GGA-PBEsol run on TiGe2TaO6 [P4/mmm, No. 123] finished: cell volume per atom = 12.1 Å^3/atom
HSE06@PBE run on Zn5MgO6 [P3m1, No. 156] finished: theoretical electronic band gap = 2.80 eV